{"formula": "the transition state of the gas-phase oxidative addition IrCp(CO) + CH3OH → IrH(CH3O)Cp(CO)", "case": "singlet path", "xc": "ωB97X-D3(BJ)", "absolute value of the imaginary frequency [1/cm]": 1309, "sum of Hirshfeld charges on the atoms of the first reactant [e]": 0.08}
{"formula": "gas-phase reaction CI4 → CI3 + I", "xc": "a collision-limit estimate on ωB97M-V//PBE0-D3(BJ)", "remark": "not checked against measurements", "log₁₀ of the upper-bound high-pressure-limit rate coefficient in s⁻¹ at 200 °C": 1.5, "log₁₀ of the upper-bound high-pressure-limit rate coefficient in s⁻¹ at 300 °C": 4.3, "log₁₀ of the upper-bound high-pressure-limit rate coefficient in s⁻¹ at 400 °C": 6.3}
{"formula": "clean (0001)-oriented α-Al2O3 surface", "case": "surface O atom (bonded to 3 Al, and to Zn of the adsorbate; 0.2 Å below the adsorbate-free surface's top heavy atom; one of 3 alike) beside reacted ZnEt2 (split into C2H5Zn (on O) and C2H5 (on Al)), 0.73 nm⁻² coverage", "xc": "r²SCAN on r²SCAN+rVV10 geometries", "remark": "other products may be lower", "ground-state partial charge on O from Bader analysis [e]": -1.63, "O Bader charge (core-hole state, incl. hole charge) [e]": -0.94, "spread of initial-state O 1s binding-energy shifts over like sites (maximum minus minimum) [eV]": 0.59}
{"formula": "amorphous multicomponent oxide with In, Ga and Zn cations in a mole ratio of 4:2:3", "case": "O atom (bonded to 1 In, 1 Ga and 1 Zn at 1.81 to 2.09 Å), defect-free quenched configuration #3", "xc": "r2SCAN", "remark": "such values missed their lab check; a learned potential made the glass; the sign means little, as η is near 1", "nuclear quadrupole coupling constant C_Q of ¹⁷O [MHz]": 4.99, "electric field gradient asymmetry parameter": 0.95}
{"formula": "gas-phase reaction Sc(OtBu)3 → Sc(OH)(OtBu)2 + Me2C=CH2", "xc": "CCSD(T)//PBE0-D3(BJ)", "remark": "not checked against measurements", "ΔH^‡(298 K), single step [kJ/mol]": 275.9}
{"formula": "gaseous SnH3(tBu)", "case": "name: (tert-butyl)trihydridotin", "xc": "binary-encounter-Bethe (BEB) theory on Hartree-Fock orbitals with an ωB97M-V threshold", "remark": "not checked against measurements", "peak electron-impact TICS [Å²]": 15.7, "electron energy at the peak of the ionisation cross section [eV]": 68}
{"formula": "amorphous multicomponent oxide with In, Ga and Zn cations in a mole ratio of 2:1:2", "case": "O atom (of a hydroxyl; neighbours Ga at 1.88 Å (which has 4 O), Zn at 2.03 Å (4 O), Zn at 2.14 Å (6 O); H at 1.020 Å; 1.02 Å from the defect) at interstitial H (charge +1; as a hydroxyl; nearest metals Ga at 2.3 Å, Ga at 2.3 Å, Zn at 2.7 Å, In at 2.8 Å and Zn at 3.0 Å)", "xc": "r2SCAN", "remark": "not checked against measurements; a learned potential made the glass; without the cell's charged background, about 0.2 eV higher per unit of positive charge; with the core hole its sign may differ", "initial-state O 1s core-level shift (CLS) from the mean O binding energy in the defect-free film [eV]": 0.89, "initial-state O 1s core-level shift (CLS) from the same atom's binding energy in the pristine structure [eV]": 0.45}
{"formula": "a Si dangling bond (backed by three N) with added H near the interface of SiO2 on Si3N4 (model 2)", "case": "2.4 Å into the amorphous Si3N4 from interface 2", "xc": "r2SCAN", "remark": "one site in one model; a lower structure may be missing; not checked against measurements", "reaction energy of passivation with H2 as the atomic reservoir, EF at midgap of amorphous Si3N4 (negative if exothermic) [eV]": -1.75}